DFT results

HfZr3C4 in P4/mmm, scandium atom occupying a zirconium lattice site (Sc(Zr)) (site 2 of 2), 1 of 12 replaced
functional: PBEsol
remark: doubtful: the k-mesh, or the interpolation on it, may be too coarse
D(E) averaged from about 0.4 eV below to about 0.4 eV above E_F: 0.168 states/eV per atom